formula; space group; measured; theory; remark; formation energy from the elements [eV/atom]
MgLa3AlS7; P63; -; r2SCAN+rVV10; -; -2.24
As4Ta3W; Cc; -; vdW-DF2; doubtful: it includes the strain energy of another functional's geometry; -0.06
AuBaBiPtSb; P21/m; -; MACE-MPA-0 (machine-learned potential); -; -0.69
Pd4Se7S; P3m1; -; vdW-DF-C09; doubtful: it includes the strain energy of another functional's geometry; -0.30
Rh2Y2Zn; Immm; -; hybrid DFT (HSE06); -; -0.94
CsLaTe2; R3m; -; PBEsol+D3(BJ); doubtful: it includes the strain energy of another functional's geometry; -1.47
AlRh5Ti4; P4/mmm; -; DFT (r2SCAN); -; -0.88
tetragonal GeS2; I-42d; GeS2 (phase not stated): formation enthalpy -125.4 kJ/mol (298 K); hybrid DFT (HSE06); -; -0.37